DFT results

| formula | space group | case | method | DOS within ~0.2 eV of EF [states/eV per atom] |
|---|---|---|---|---|
| InPdSn | P4mm | external pressure of 4 GPa | MS2 | 0.389 |